Computed values

Ba2ThUS6 [P21/c] | r²SCAN+rVV10 | magnitude of the spin contribution to the uranium magnetic moment in the presence of SOC: 1.76 μB | total spin mag. moment incl. SO coupling: 1.88 μB per formula unit